Calculations on a zirconium–lanthanum defect pair (Zr_{Hf}–La_{Hf}) in monoclinic hafnium oxide (P21/c, monoclinic) (total magnetic moment 1 μB for q = 0 and 0 μB for q = -1) with HISS (remark: such values missed their lab check) yield a luminescence band width at 0 K for capture of an electron by the defect with charge 0 of 0.64 eV.